Simulation summary

formula; case; functional; remark; quadrupole coupling C_Q of ⁶⁷Zn [MHz]
low-density amorphous InGaZnO4 (5.53 g/cm³); Zn atom (bonded to 4 O at 1.86 to 2.04 Å), non-defective cell, melt-quench realization 8; LAK on r²SCAN geometries; "such values missed their lab check; a learned potential made the glass"; -27.4